Calculated properties

According to HSE06, Ag2 Cu1 Ni1 Ti2 Zn2 [P-4m2, tetragonal] has a calculated Eg of 0.00 eV.
At the PBEsol+DMFT level, intermetallic Y3Ru2Au [P4/mmm, tetragonal] shows a max. long-lived d moment (PM state) of 0.074 μB, a largest unscreened (instantaneous) d-shell local moment of 1.452 μB and a quasi-particle mass in units of the bare band mass of 1.080.
At the HSE06 level, intermetallic Pd2PtSn [P4/mmm, tetragonal] (-3% biaxial strain in the (001) plane) shows a calculated Eg of 0.00 eV.
At the PBEsol level, intermetallic InPb [Fddd, orthorhombic] shows a calculated Eg of 0.00 eV. Experimentally, InPb (phase not stated) has a band gap of 0 eV (a metal, no gap).
At the PBEsol level, SrSnS2 [R-3m] shows a hole conductivity effective mass (directional harmonic mean) of 0.333 m_0, a GH of 30.92 GPa, a polycrystalline Young's modulus (Hill) of 78.57 GPa, an elastic constant C11 of 93.73 GPa and an elastic constant C12 of 30.24 GPa.
At the HSE06 level, SrMgAl3 [I-4m2] (remark: without LO-TO splitting) shows a highest Γ-point phonon frequency of 354 cm⁻¹.
According to r²SCAN+SOC, tin mercury selenide (SnHg4Se5) [I-4, tetragonal] has a hole conductivity effective mass (directional harmonic mean) of 1.828 m_0.
According to HSE06+D3, Br1 H3 Si1 [Pmn21, orthorhombic] has a calculated direct gap Eg,dir of 5.847 eV.
According to rVV10, CdMnSn [P4/nmm] (remark: not the ground state) has a V/N of 21.4 Å^3/atom.
According to r2SCAN, ordered Hf0.5Ti0.5Fe5 [C2/m, monoclinic] (remark: doubtful) has a formation enthalpy of -0.02 eV/atom.
At the HSE06 level, intermetallic HfSn2 [Cmcm, orthorhombic] (-0.75% biaxial strain in the (001) plane) shows a lowest optical phonon frequency at Γ (imaginary shown as negative) of 63.30 cm⁻¹.
According to PBEsol, indium gallium zinc oxide (InGaZnO4) [R3m, rhombohedral] has a lowest optical phonon frequency at Γ (imaginary shown as negative) of 87.82 cm⁻¹, an orientation-averaged phonon thermal conductivity at room temperature of 21.67 W/(m·K), a lattice thermal conductivity κ⊥ (normal to c) at room temperature of 23.84 W/(m·K), a lattice thermal conductivity in the c direction at room temperature of 17.34 W/(m·K) and a directionally averaged lattice thermal conductivity at room temperature without isotope scattering of 22.13 W/(m·K).